crystal, space group, system, lab value, theory, remark, bulk modulus B0 [GPa]
Sc6Al2O, Fm-3m, -, -, DFT-PBEsol, -, 84
MgLa2SiO6, R-3, -, -, SevenNet-0 (machine-learned potential), -, 172
bismuth sodium titanate (NaBiTi2O6), C2/m, -, -, HISS, -, 79
Zr2ZnAl, P4/mmm, -, -, SevenNet-l3i5 (machine-learned potential), doubtful: it relaxed to a cell whose proportions differ from the given one's by over 8%, 102
strontium aluminate (SrAl2O4), P2_1/m, -, -, rigid-ion Morse (force field), -, 153
CaSnS2, P4/mmm, -, -, DFT-r2SCAN, -, 60
MnPb2, I4/mcm, -, -, DFT-r2SCAN, not the ground state; doubtful, 46
TiCu3Al, Cmcm, -, -, MACE-MPA-0 (machine-learned potential), -, 137
Ag2SiTe3, Imm2, -, -, MACE-MPA-0 (machine-learned potential), -, 34
indium arsenide (InAs), Pa-3, -, "InAs (F-43m): bulk modulus 59.1 GPa (300 K, average of literature values)", DFT-PBEsol, -, 55
W4AuGeC2, P-6m2, on the lattice of Cr4AuGeC2, -, DFT-r2SCAN, -, 484
ScYAl2O6, P-3m1, -, -, SevenNet-l3i5+D3(BJ) (machine-learned potential), -, 186